First-principles data

| Crystal | Space group | Functional | Result |
|---|---|---|---|
| tetragonal Ru₅CuSi₄ | P4/mmm, no. 123 | r²SCAN | minimum Ru–Si interatomic distance 2.43 angstrom; minimum Ru–Cu interatomic distance 2.62 angstrom |
| monoclinic Ta₂VSe₂S₄ | Cm, no. 8 | r2SCAN+rVV10 | minimum V–S interatomic distance 2.42 angstrom; minimum Ta–S interatomic distance 2.45 angstrom; minimum V–Se interatomic distance 2.55 angstrom |
| Zr4NiIr | I422 | r²SCAN | minimum Ni–Ir interatomic distance 2.72 angstrom; minimum Zr–Ir interatomic distance 2.78 angstrom |
| orthorhombic ordered InTe₀.₇₅Se₀.₂₅ | Pmn2₁, no. 31 | r2SCAN+rVV10 | minimum In–Se interatomic distance 2.59 angstrom; minimum In–Te interatomic distance 2.78 angstrom |
| tetragonal Li₄Am(BO₃)₂ | P4₂/mnm, no. 136 | r²SCAN | minimum B–O interatomic distance 1.38 angstrom; minimum Li–O interatomic distance 1.94 angstrom; minimum Am–O interatomic distance 2.49 angstrom |
| hexagonal ZrCuGa | P6₃/mmc, no. 194 | r²SCAN | minimum Cu–Ga interatomic distance 2.42 angstrom; minimum Zr–Cu interatomic distance 2.91 angstrom |
| tetragonal CaNi₂SiAs | I4mm, no. 107 | r²SCAN | minimum Ni–Si interatomic distance 2.28 angstrom; minimum Ni–As interatomic distance 2.37 angstrom; minimum Ca–As interatomic distance 3.07 angstrom |
| rhombohedral CsIn₂NpCl₆ | R3, no. 146 | r2SCAN+rVV10 | minimum Np–Cl interatomic distance 2.72 angstrom; minimum In–Cl interatomic distance 2.91 angstrom; minimum Cs–Cl interatomic distance 3.33 angstrom |
| monoclinic Sr₃FeTa₂O₉ | C2/m, no. 12 | r2SCAN+U | minimum Ta–O interatomic distance 1.91 angstrom; minimum Fe–O interatomic distance 2.07 angstrom; minimum Sr–O interatomic distance 2.78 angstrom |
| orthorhombic WCrIr₂ | Pmm2, no. 25 | r²SCAN | minimum Cr–Ir interatomic distance 2.67 angstrom; minimum W–Ir interatomic distance 2.67 angstrom |
| tetragonal La₂Pt₄Sn₃Bi | P4̄m2, no. 115 | r²SCAN | minimum Pt–Sn interatomic distance 2.60 angstrom; minimum Pt–Bi interatomic distance 2.74 angstrom; minimum La–Pt interatomic distance 3.42 angstrom |
| monoclinic C₇H₈N₂O | P2₁, no. 4 | r2SCAN+rVV10 | minimum H–N interatomic distance 1.01 angstrom; minimum C–H interatomic distance 1.08 angstrom; minimum C–O interatomic distance 1.25 angstrom; d_NN(C–C) 1.39 angstrom |